When Ba2YF7 (No. 62) is calculated with r2SCAN with spin–orbit coupling, the valence spin splitting is 0.00 meV, the valence spin splitting coefficient α is 0.00 eV Å, the conduction spin splitting is 0.00 meV and the conduction spin splitting coefficient α is 0.00 eV Å.
When Cs2W(O2)4 (No. 14) is calculated with r2SCAN with spin–orbit coupling, the valence spin splitting is 0.00 meV, the valence spin splitting coefficient α is 0.00 eV Å, the conduction spin splitting is 0.00 meV and the conduction spin splitting coefficient α is 0.00 eV Å.